Computed values

crystal  case  functional  zero-point correction to the reaction energy (from the separated reactants to the product) [eV]
Si(100)-(2×1), with one H on each dimer atom  etch step (*Si)2(*SiH)SiH + F2(g) → (*Si)(*SiH)SiHF + *SiF (F2 breaking the Si-Si back bond; biaxially strained by +2%), 1.23 nm² cell  r²SCAN+rVV10  0.08